According to r2SCAN, a neutral yttrium monovacancy in BaCo₄P₄Y (space group P4/mmm) (40 atoms per supercell) has a mean outward relaxation of the nearest neighbours around the defect of -0.012 Å and a largest displacement of a host atom of 0.052 Å.

At the r2SCAN level, a neutral Ni vacancy (next to 2 Fe, 2 Mn, 4 Ni and 4 Pd) in Mn2FePd3Ni6 (space group Amm2) (24-atom cell) shows a mean outward relaxation of the nearest neighbours around the defect of -0.007 Å and a largest displacement of a host atom of 0.064 Å.

According to r2SCAN, a neutral oxygen monovacancy in CaCu₃O₁₂Sn₄ (space group Im3̄) (40 atoms per supercell) has a mean outward relaxation of the nearest neighbours around the defect of -0.089 Å and a largest displacement of a host atom of 0.221 Å.

According to PBEsol, a neutral S-on-Sn antisite (site 4 of 4) in Pb2Sn4S3Se3 (space group P3m1) (36-atom cell) has a mean outward relaxation of the nearest neighbours around the defect of 0.170 Å and a largest displacement of a host atom of 0.782 Å.